PBE0-D3(BJ) run on the gas-phase reaction AlH2(SMe) → AlH2 + SMe (remark: not checked against measurements) finished: ΔH_diss(298 K) of the bond = 367.4 kJ mol⁻¹, reaction entropy change at 298 K, 1 bar = 150 J/(mol K)